Formula  Symmetry  System  Functional  Remark  Result
La3Pt4Ga4  C2/m  Ni substituting for Pt (6-fold site), 1 in 12  DFT-HSE06  -  electronic density of states near the Fermi level (within about 0.4 eV) 0.399 states/eV per atom
Zr2Nb2WC5  Cm  -  DFT-PBEsol  -  electronic density of states near the Fermi level (within about 0.4 eV) 0.310 states/eV per atom
NbIr3  Pm-3m  Li substituting for Nb, 1 in 8  r²SCAN+SOC  -  electronic density of states near the Fermi level (within about 0.4 eV) 0.535 states/eV per atom
Ca3Cu8Ga3  No. 2  neutral Ga on the Cu site (next to 3 Ca, 3 Cu and 4 Ga), 28-atom host supercell, chemical potentials taken from the elemental phases  DFT-r2SCAN  -  defect formation enthalpy ΔH_f -0.23 eV
W2Co3Pt4  C2/m  (110) surface, 10.3 Å film  DFT-r2SCAN  -  electronic density of states near the Fermi level (within about 0.2 eV) 0.752 states/eV per atom; spin polarization near E_F -35.26 %; largest local spin magnetic moment μ_spin 1.841 μ_B
In2PSb  P21/m  -  BEEF-vdW  -  electronic density of states near the Fermi level (within about 0.2 eV) 0.394 states/eV per atom
GaAl2N3  No. 12  neutral Ga on the Al site (site 2 of 2), 48-atom host supercell, chemical potentials taken from the elemental phases  SevenNet-0+D3(BJ) (machine-learned potential)  -  defect formation enthalpy ΔH_f 2.39 eV
GaTeSiAs  P3m1  sheet, 4 layers  vdW-DF-C09  doubtful  ionization potential 5.20 eV
Sr4BiSbO  No. 63  -  DFT-PBEsol  -  heat of formation -1.58 eV per atom
In8P5As2Sb  Amm2  neutral In vacancy (site 2 of 4), 32-atom cell  GAM  -  calculated occupied-unoccupied gap 0.000 eV
VRuAg2  No. 129  neutral Ru on the Ag site (next to 8 Ag and 4 Ru), 32-atom host supercell, chemical potentials taken from the elemental phases  PET-OMat-S (machine-learned potential)  -  defect formation enthalpy ΔH_f 1.17 eV
Pt2SSe2Te  No. 6  Sb substituting for Te (site 2 of 2), 1 out of 4  r²SCAN+D3(BJ)  -  a-axis lattice constant 5.083 Å; cell parameter along the b axis 3.772 Å; cell parameter along the c axis 13.09 Å; ⟨d_NN⟩ (dopant site, 3-fold coordination) 2.646 Å; ΔV/V (per-atom volumes) -1.959 %